Simulation summary

formula, system, theory, remark, result
clean molybdenum (110) surface, "reaction Mo(NMe2)4 → Mo(NMe2)3* + NMe2* (Mo(NMe2)4 = tetrakis(dimethylamido)molybdenum), cell footprint 1.12 nm², gas pressure set to 10 Pa", transition-state theory on r2SCAN+rVV10, this method missed its lab check on sticking probabilities; a higher saddle may lie on the way; other bonds change too; the adsorbed molecule has a nearly broken bond, "log10 of the net rate per site in s⁻¹ at 150 °C, ignoring competing reactions 4.2; log10 of the net rate per site in s⁻¹ at 250 °C, ignoring competing reactions 4.1; log10 of the net rate per site in s⁻¹ at 350 °C, ignoring competing reactions 4.1; log10 of the net rate per site in s⁻¹ at 450 °C, ignoring competing reactions 4.1"
a-HfO₂ (6.7 OH/nm²), "reaction Ru(EtCp)2 → Ru(EtCp)* + EtCp* (Ru(EtCp)2 = bis(ethylcyclopentadienyl)ruthenium), cell footprint 1.19 nm², gas pressure set to 10 Pa", transition-state theory on ωB97M-V//r2SCAN+rVV10, "r2SCAN+rVV10 missed its lab check on sticking probabilities; crowded by its periodic images; one patch of a glass that a learned potential made; the product can fall back, so it assumes a further step that takes 1 s; the saddle may be that of another motion; with estimated vibrations", "log10 of the net rate per site in s⁻¹ at 150 °C, ignoring competing reactions -36.8; log10 of the net rate per site in s⁻¹ at 250 °C, ignoring competing reactions -30.3; log10 of the net rate per site in s⁻¹ at 350 °C, ignoring competing reactions -27.5; log10 of the net rate per site in s⁻¹ at 450 °C, ignoring competing reactions -25.8"
"NH₂/NH-terminated amorphous Si₃N₄ (4.3 NH₂/nm², 4.3 NH/nm²)", "reaction Ru(dmbd)(CO)3 → RuC9H10O3(NH2)* (in which the surface's Si-N bond parts, with what it took from the surface in brackets; Ru(dmbd)(CO)3 = tricarbonyl(2,3-dimethylbutadiene)ruthenium) at a full inhibitor layer of acetylacetone (enol) (bound by Hacac + NH2* → C5H7O2* + NH3; 3.4 per nm²), less one molecule per cell,, cell footprint 1.16 nm², gas pressure set to 10 Pa", transition-state theory on rev-vdW-DF2//r2SCAN+rVV10, "not checked against measurements; its edge-sharing tetrahedra may be unusually reactive; one patch of a glass that a learned potential made; the product can fall back, so it assumes a further step that takes 1 s; the slab has a lower form; with estimated vibrations", "log10 of the net rate per site in s⁻¹ at 150 °C, ignoring competing reactions -24.8; log10 of the net rate per site in s⁻¹ at 250 °C, ignoring competing reactions -23.1; log10 of the net rate per site in s⁻¹ at 350 °C, ignoring competing reactions -22.0"
clean tungsten (110) surface, "reaction Si2Cl6 → Si2Cl5* + Cl* at a full inhibitor layer of (dimethylamino)trimethylsilane (bound by SiMe3(NMe2) → SiC5H14N* + ½ H2; 2.0 per nm²), cell footprint 1.48 nm², gas pressure set to 10 Pa", transition-state theory on optB88-vdW//r2SCAN+rVV10, "not checked against measurements; from a constrained structure, not a true saddle; other bonds change too; the inhibitors move aside, over an unknown barrier; the rate leaves out the wait in a deeper state, so may be far too fast; the top may be a constrained point on the way into the layer; with estimated vibrations", "log10 of the net rate per site in s⁻¹ at 250 °C, ignoring competing reactions -9.7; log10 of the net rate per site in s⁻¹ at 400 °C, ignoring competing reactions -7.7; log10 of the net rate per site in s⁻¹ at 550 °C, ignoring competing reactions -6.4"
a-TiO₂ (4.1 OH/nm²), "reaction O-H* + Ru(tmm)(CO)3 → O-Ru(CO)3(tmm·H)* (Ru(tmm)(CO)3 = tricarbonyl(trimethylenemethane)ruthenium), cell footprint 1.46 nm², gas pressure set to 10 Pa", transition-state theory on optB88-vdW//r2SCAN+rVV10, "r2SCAN+rVV10 missed its lab check on sticking probabilities; one patch of a glass that a learned potential made; the product can fall back, so it assumes a further step that takes 1 s", "log10 of the net rate per site in s⁻¹ at 150 °C, ignoring competing reactions -2.6; log10 of the net rate per site in s⁻¹ at 250 °C, ignoring competing reactions -2.5; log10 of the net rate per site in s⁻¹ at 350 °C, ignoring competing reactions -4.1; log10 of the net rate per site in s⁻¹ at 450 °C, ignoring competing reactions -5.4"
clean ruthenium (0001) surface, "reaction [C6H17NSi2]H* + Ru(EtCp)2 → [C6H17NSi2]Ru(EtCp)* + EtCpH (Ru(EtCp)2 = bis(ethylcyclopentadienyl)ruthenium) at a full inhibitor layer of hexamethyldisilazane (bound by SiMe3(NHSiMe3) → Si2C6H18N* + ½ H2; 1.9 per nm²), less one molecule per cell,, cell footprint 1.57 nm², gas pressure set to 10 Pa", transition-state theory on rev-vdW-DF2//r2SCAN+rVV10, "not checked against measurements; other bonds change too; the product can fall back, so it assumes a further step that takes 1 s; with estimated vibrations", "log10 of the net rate per site in s⁻¹ at 150 °C, ignoring competing reactions -22.9; log10 of the net rate per site in s⁻¹ at 250 °C, ignoring competing reactions -18.3; log10 of the net rate per site in s⁻¹ at 350 °C, ignoring competing reactions -15.1"
a-Al₂O₃ (7.2 OH/nm²), "reaction [C2H3O2]* + WCl5 → Cl* + [C2H3O2]WCl4* at a full inhibitor layer of acetic acid (bound by AcOH + OH* → C2H3O2* + H2O; 5.4 per nm²), cell footprint 1.11 nm², gas pressure set to 10 Pa", transition-state theory on HSE06-D3(BJ)//r2SCAN+rVV10, "not checked against measurements; from a constrained structure, not a true saddle; one patch of a glass that a learned potential made; other bonds change too; the product can fall back, so it assumes a further step that takes 1 s; the reference layer relaxed to a lower form; the slab has a lower form; with estimated vibrations", "log10 of the net rate per site in s⁻¹ at 250 °C, ignoring competing reactions -12.3; log10 of the net rate per site in s⁻¹ at 400 °C, ignoring competing reactions -12.5; log10 of the net rate per site in s⁻¹ at 550 °C, ignoring competing reactions -12.8"
"amorphous Si2N2O with 1.7 NH2, 3.4 OH and 3.4 NH per nm²", "reaction N-H* + Ge2H6 → N-GeH3* + GeH4, 1.18 nm² cell, gas at 10 Pa", transition-state theory on rev-vdW-DF2//r2SCAN+rVV10, "this method missed its lab check on sticking probabilities; a higher saddle may lie on the way; an approximate top, which may be no true saddle; its edge-sharing tetrahedra may be unusually reactive; one patch of a glass that a learned potential made; the slab has a lower form; with estimated vibrations", "log10 of the net rate per site in s⁻¹ at 150 °C, ignoring competing reactions -15.4; log10 of the net rate per site in s⁻¹ at 250 °C, ignoring competing reactions -12.4; log10 of the net rate per site in s⁻¹ at 350 °C, ignoring competing reactions -10.4; log10 of the net rate per site in s⁻¹ at 450 °C, ignoring competing reactions -9.0"
bare TiN(100), "reaction [C2H5S]* + Ru(tmm)(CO)3 → [C2H5S]Ru(tmm)(CO)2* + CO (Ru(tmm)(CO)3 = tricarbonyl(trimethylenemethane)ruthenium) at a full inhibitor layer of ethanethiol (bound by EtSH → C2H5S* + ½ H2; 5.0 per nm²), 1.78 nm² cell, gas at 10 Pa", transition-state theory on optB88-vdW//r2SCAN+rVV10, not checked against measurements; an unconfirmed saddle; its electronic state is in doubt; other bonds change too; with estimated vibrations, "log10 of the net rate per site in s⁻¹ at 150 °C, ignoring competing reactions -20.5; log10 of the net rate per site in s⁻¹ at 250 °C, ignoring competing reactions -17.0; log10 of the net rate per site in s⁻¹ at 350 °C, ignoring competing reactions -14.7"
a-SiO₂ (4.1 OH/nm²), "reaction O-[C5H13O2Si]* + HfCl4 → O-HfCl3* + [C5H13O2Si]Cl at a full inhibitor layer of trimethoxy(propyl)silane (bound by Si(nPr)(OMe)3 + H* → SiC5H13O2* + CH4O; 2.8 per nm²), cell footprint 1.45 nm², gas pressure set to 10 Pa", transition-state theory on ωB97M-V//r2SCAN+rVV10, not checked against measurements; one patch of a glass that a learned potential made; the slab has a lower form; with estimated vibrations, "log10 of the net rate per site in s⁻¹ at 150 °C, ignoring competing reactions -19.8; log10 of the net rate per site in s⁻¹ at 250 °C, ignoring competing reactions -16.4; log10 of the net rate per site in s⁻¹ at 350 °C, ignoring competing reactions -14.1"
"hydroxylated m-ZrO₂(1̄11), bridging OH coverage 4.5 nm⁻²", "reaction [C2H5O]* + MoO2Cl2 → Cl* + [C2H5O]MoO2Cl at a full inhibitor layer of ethanol (bound by EtOH + OH* → C2H5O* + H2O; 4.5 per nm²), less one molecule per cell,, cell footprint 1.33 nm², gas pressure set to 10 Pa", transition-state theory on r2SCAN+rVV10, not checked against measurements; no saddle was found; the products lie above the transition state; with estimated vibrations, "log10 of the net rate per site in s⁻¹ at 250 °C, ignoring competing reactions 2.0; log10 of the net rate per site in s⁻¹ at 400 °C, ignoring competing reactions 4.2; log10 of the net rate per site in s⁻¹ at 550 °C, ignoring competing reactions 4.1"
clean copper (111) surface, "reaction Hf(NMe2)4 → C8H23HfN4* + H* (by C-H scission; Hf(NMe2)4 = tetrakis(dimethylamido)hafnium) at a full inhibitor layer of butylamine (bound by BuNH2 → C4H10N* + ½ H2; 6.1 per nm²), less one molecule per cell,, cell footprint 1.48 nm², gas pressure set to 10 Pa", transition-state theory on rev-vdW-DF2//r2SCAN+rVV10, "not checked against measurements; a product has no bond to the surface, and might desorb; assumes that the H is carried off; with estimated vibrations", "log10 of the net rate per site in s⁻¹ at 150 °C, ignoring competing reactions -33.3; log10 of the net rate per site in s⁻¹ at 250 °C, ignoring competing reactions -28.0; log10 of the net rate per site in s⁻¹ at 350 °C, ignoring competing reactions -24.3"
"H-capped silicon (100)-(2×1) surface, one H on each atom of the dimers", "reaction SiH4 → SiH3* + H* (opening one of the surface's Si-Si bonds), cell footprint 1.18 nm², gas pressure set to 10 Pa", transition-state theory on r2SCAN+rVV10, this method missed its lab check on sticking probabilities, "log10 of the net rate per site in s⁻¹ at 150 °C, ignoring competing reactions -23.6; log10 of the net rate per site in s⁻¹ at 250 °C, ignoring competing reactions -18.6; log10 of the net rate per site in s⁻¹ at 350 °C, ignoring competing reactions -15.2; log10 of the net rate per site in s⁻¹ at 450 °C, ignoring competing reactions -12.7"
clean cobalt (0001) surface, "reaction Hf(NMe2)4 → C8H23HfN4* + H* (by C-H scission; Hf(NMe2)4 = tetrakis(dimethylamido)hafnium) at a full inhibitor layer of (dimethylamino)trimethylsilane (bound by SiMe3(NMe2) → SiC5H14N* + ½ H2; 2.0 per nm²), cell footprint 1.47 nm², gas pressure set to 10 Pa", transition-state theory on optB88-vdW//r2SCAN+rVV10, "not checked against measurements; an unconfirmed saddle; assumes that the H is carried off; the inhibitors move aside, over an unknown barrier; with estimated vibrations", "log10 of the net rate per site in s⁻¹ at 150 °C, ignoring competing reactions -5.6; log10 of the net rate per site in s⁻¹ at 250 °C, ignoring competing reactions -5.6; log10 of the net rate per site in s⁻¹ at 350 °C, ignoring competing reactions -5.5"